Computed values

Formula; Symmetry; System; Theory; Result
Cd3In2Te6; #146; -; r²SCAN; "density 5.54 g/cm³; energy above competing phases 18 meV/atom; cohesive energy 2.48 eV/atom"
LaOsSi; #129; -; r²SCAN; volume 22 Å³/atom
Li2NiMnO4; P2/m; -; r2SCAN+U; volume 9 Å³/atom
NaCuHfSe3; Cmcm; gap: HSE06, wavelength: 589, thickness: 500; r2SCAN with independent particles and HSE06's gap, at long wavelengths; "long-wave refractive index by independent particles 2.91; long-wave birefringence by independent particles 0.461"
RbCd(CO3)F; #174; -; r²SCAN; formation energy -1.9 eV/atom
Ni3GaTe2; #194; -; r2SCAN+rVV10; magnetic moment 0.0 μB/atom
BaTa2S4; P2221; -; HSE; calculated band gap 0.9 eV
Rb2CuAlSb2; #59; -; r2SCAN+rVV10; formation energy -0.4 eV/atom
KRh2As2; #139; -; r2SCAN+rVV10; "highest plasma frequency of any direction 4.08 eV; difference between the highest and the lowest plasma frequency 2.51 eV"
KCuO2; #63; -; r²SCAN; "Debye mean of the sound speeds 2.33 km/s; highest sound speed in any direction 8.07 km/s; lowest sound speed in any direction 1.69 km/s; acoustic impedance of a polycrystal 14.7 MRayl; least lattice thermal conductivity at 300 K by Cahill's model 0.73 W/(m K)"
Nb3Co2Rh4B6; #1; -; r²SCAN; root-mean-square Fermi velocity 1.83 10⁵ m/s
Cs2AgRhCl6; #225; -; r2SCAN+rVV10; formation energy -1.5 eV/atom
AlB2-type ZrB2; P6/mmm; wavelength: 633, thickness: 10; PBEsol, for the best-conducting or the mean polarisation; energy of the lowest plasmon for the best-conducting or the mean polarisation 20.23 eV
ScMg4; R-3m; -; GGA-PBEsol; "logarithmic mean energy of the phonons that couple 13.9 meV; product of λ and the phonons' mean square energy 106 meV²"
K2CaZn2Te4; #12; -; r2SCANh; volume 33 Å³/atom
CsCuF4; C2/c; -; r2SCAN+rVV10; volume 16 Å³/atom